DFT results

Within r²SCAN, the CsCl-type YAg (110) surface (thickness t = 12.7 Å) is found to have a surface energy of 1.08 J/m². The (100) surface of CoPdGe2 (Pmn21) (8.5 Å film) was studied in r²SCAN (remark: doubtful: it includes the strain energy of another functional's geometry), where its surface energy equals 1.58 J/m². Within WC, the (010) surface of Ca2In (Pnma) (8.0 Å film) (remark: doubtful: it includes the strain energy of another functional's geometry) is found to have a surface energy of 0.83 J/m². Within WC, the Al4ZnPd (100) surface (#97) (thickness t = 6.2 Å) (remark: doubtful: it includes the strain energy of another functional's geometry) is found to have a surface energy of 1.33 J/m². Within PBE, the Ca2Rb4CsAs3 (100) surface (#139) (thickness t = 10.9 Å) is found to have a surface energy of 0.20 J/m². the BeHgCdTe3 (11-20) surface (#156) (thickness t = 4.5 Å) was studied in SevenNet-l3i5+D3(BJ) (machine-learned potential), where its surface energy equals 0.27 J/m². The (100) surface of Bi2O2Se (bismuth oxyselenide) (#139) (thickness t = 3.9 Å) was studied in LDA, where its surface energy equals 0.56 J/m². Within PBE+D2, the 4H-elemental silver (0001) surface (#194) (thickness t = 7.0 Å) (remark: doubtful: it includes the strain energy of another functional's geometry) is found to have a surface energy of 1.39 J/m². Measurements on Ag (Fm-3m) find a mean surface energy of 1.14 J/m² (crystal-vapor). Within PBE, the B31 rhodium germanide (001) surface (thickness t = 6.5 Å) (remark: doubtful: it includes the strain energy of another functional's geometry) is found to have a surface energy of 1.51 J/m². Within PW91, the (100) surface of LiGaO2 (Pna21) (10.8 Å film) (remark: doubtful: it includes the strain energy of another functional's geometry) is found to have a surface energy of 1.40 J/m². Within PBE, the M-type yttrium tantalate (010) surface (thickness t = 11.1 Å) is found to have a surface energy of 1.24 J/m². the CoVSi (110) surface (#216) (thickness t = 9.5 Å) was studied in r²SCAN, where its surface energy equals 2.95 J/m². the dhcp palladium (10-10) surface (thickness t = 9.5 Å) was studied in rSCAN (remark: doubtful: it includes the strain energy of another functional's geometry), where its surface energy equals 1.58 J/m². As measured, Pd (fcc, Fm-3m) has a mean surface energy of 2.1 J/m². Within PBEsol, the MgBaC2O6 (11-20) surface (#166) (thickness t = 7.5 Å) is found to have a surface energy of 0.85 J/m². Within PBEsol, the (010) surface of Sn2Ge4Se3Te3 (Cm) (12.5 Å film) is found to have a surface energy of 0.30 J/m². Within MACE-MPA-0 (machine-learned potential), the (100) surface of WAs2 (C2/m) (11.9 Å film) is found to have a surface energy of 1.27 J/m². The (010) surface of Ta2O5 (tantala) (#65) (thickness t = 13.0 Å) was studied in LAK (remark: doubtful: it includes the strain energy of another functional's geometry), where its surface energy equals 0.75 J/m². Within PBEsol, the CuCo (11-20) surface (#187) (thickness t = 8.6 Å) is found to have a surface energy of 2.35 J/m². the 2H-aluminium phosphide (11-20) surface (thickness t = 17.4 Å) was studied in LDA (remark: doubtful: it includes the strain energy of another functional's geometry), where its surface energy equals 1.00 J/m². The (110) surface of HgTe (F-43m) (9.2 Å film) was studied in PBE (remark: doubtful: it includes the strain energy of another functional's geometry), where its surface energy equals 0.09 J/m². Within PBE, the ordered Mg2Si0.5Ge0.5 (11-20) surface (#166) (thickness t = 4.5 Å) is found to have a surface energy of 0.71 J/m². The (010) surface of CaC2-II (C2/c) (4.1 Å film) was studied in PBE (remark: doubtful: it includes the strain energy of another functional's geometry), where its surface energy equals 0.73 J/m². Within r²SCAN, the CoIrSi4 (101) surface (#123) (thickness t = 9.6 Å) (remark: doubtful: the cell's symmetry or starting geometry may have kept it from a lower structure) is found to have a surface energy of 1.37 J/m². the ordered In0.5Ga0.5N (10-10) surface (#166) (thickness t = 4.6 Å) was studied in LDA (remark: doubtful: it includes the strain energy of another functional's geometry), where its surface energy equals 1.67 J/m². Within PBEsol, the GaInNAs (11-20) surface (#156) (thickness t = 7.5 Å) is found to have a surface energy of 0.54 J/m². The (100) surface of ThSbTe (P4/nmm) (10.9 Å film) was studied in r2SCAN+SOC (remark: doubtful: it includes the strain energy of another functional's geometry), where its surface energy equals 0.78 J/m². The (110) surface of RuPdZnPb (P4mm) (4.6 Å film) was studied in PBEsol, where its surface energy equals 0.94 J/m². Within WC, the Al2GaIn2P5 (010) surface (#8) (thickness t = 7.9 Å) (remark: doubtful: it includes the strain energy of another functional's geometry) is found to have a surface energy of 0.84 J/m². Within PET-OMat-S (machine-learned potential), the (11-20) surface of Al2CO (aluminum monoxycarbide) (#187) (thickness t = 3.5 Å) is found to have a surface energy of 1.20 J/m². the rock salt tantalum monocarbide (110) surface (#225) (thickness t = 9.5 Å) was studied in PBEsol (remark: doubtful: it includes the strain energy of another functional's geometry), where its surface energy equals 3.56 J/m². Measurements on TaC (phase not stated) find a mean surface energy of 1.29 J/m² (1373 K). the Hg3SeTe2 (100) surface (#119) (thickness t = 9.0 Å) was studied in PBE (remark: doubtful: it includes the strain energy of another functional's geometry), where its surface energy equals 0.10 J/m². Within r²SCAN, the ordered In0.8Al0.2Sb (010) surface (#8) (thickness t = 4.6 Å) is found to have a surface energy of 0.39 J/m².